r2SCAN+rVV10 run on CHF3 adsorbed on Si(100)-(2×1), with one H on each dimer atom, coverage 0.85 per nm², intact finished: E_def,surf = 0.00 eV, distortion energy of the adsorbate, E_dist,ads = 0.00 eV, E_int between the deformed adsorbate and surface = -0.20 eV, E_c^nl contribution to E_ads = -0.14 eV, ΔZPE_ads = 0.01 eV, maximum harmonic frequency of the adsorbate = 3109 1/cm
r2SCAN+rVV10 run on amorphous MoO3 with 4.1 OH/nm² (model of the native oxide on Mo), full inhibitor layer of (dimethylamino)trimethylsilane (bound by SiMe3(NMe2) + H* → SiC3H9* + C2H7N), 1.46 nm² cell, 2.7 molecules per nm² (remark: one patch of a glass that a learned potential made) finished: HOMO level of the slab relative to vacuum = -6.70 eV, vacuum-referenced conduction band minimum (CBM) of the slab = -4.41 eV
HISS run on a stack of GeO2 on Ge(001), interface 2 (remark: one small model of the interface; the same calculation in HSE06 missed its lab check) finished: VBM difference, Ge minus amorphous GeO2 = 3.66 eV, conduction band minimum of amorphous GeO2 relative to the Ge conduction band minimum = 1.69 eV
r2SCAN-D4//ωB97X-D3(BJ) run on the gas-phase ion-pair formation e⁻ + Ni(C2H4)(CO)2 → Ni(C2H4)(CO)⁻ + CO⁺ + e⁻ (remark: not checked against measurements; the double hybrid and the other functionals disagree) finished: thermochemical threshold at 0 K = 15.17 eV